Computed values

When AcAlO3 (Pm-3m) is calculated with G0W0@r2SCAN, before the exciton, the calculated G₀W₀ quasiparticle gap (excitonic effects neglected) is 6.25 eV. We ran G0W0@r2SCAN, before the exciton on BaSnS2 (#14) and found that its calculated G₀W₀ quasiparticle gap (excitonic effects neglected) is 2.80 eV. When ZnCN2 (#122) is calculated with G0W0@r2SCAN, before the exciton, the calculated G₀W₀ quasiparticle gap (excitonic effects neglected) is 5.63 eV. When CaRh2O4 (#62) is calculated with G0W0@r2SCAN, before the exciton, the calculated G₀W₀ quasiparticle gap (excitonic effects neglected) is 2.24 eV. We ran G0W0@r2SCAN, before the exciton on Sr4As2O (#139) and found that its calculated G₀W₀ quasiparticle gap (excitonic effects neglected) is 2.42 eV. We ran G0W0@r2SCAN, before the exciton on NaAg3HfTe4 (#215) and found that its calculated G₀W₀ quasiparticle gap (excitonic effects neglected) is 2.68 eV. We ran G0W0@r2SCAN, before the exciton on Al2GeSe (#122) and found that its calculated G₀W₀ quasiparticle gap (excitonic effects neglected) is 2.10 eV. We ran G0W0@r2SCAN, before the exciton on BaMg2Sb2 (P-3m1) and found that its calculated G₀W₀ quasiparticle gap (excitonic effects neglected) is 1.73 eV. When Ca3CdTe4 (#215) is calculated with G0W0@r2SCAN, before the exciton, the calculated G₀W₀ quasiparticle gap (excitonic effects neglected) is 3.52 eV. We ran G0W0@r2SCAN, before the exciton on Ga2SiSe (I-42d) and found that its calculated G₀W₀ quasiparticle gap (excitonic effects neglected) is 1.88 eV. We ran G0W0@r2SCAN, before the exciton on Mg(ClO4)2 (#14) and found that its calculated G₀W₀ quasiparticle gap (excitonic effects neglected) is 10.10 eV. When Sb2O(SO4)(TeO3) (#2) is calculated with G0W0@r2SCAN, before the exciton, the calculated G₀W₀ quasiparticle gap (excitonic effects neglected) is 5.55 eV. We ran G0W0@r2SCAN, before the exciton on BaZrTeO6 (#163) and found that its calculated G₀W₀ quasiparticle gap (excitonic effects neglected) is 5.47 eV.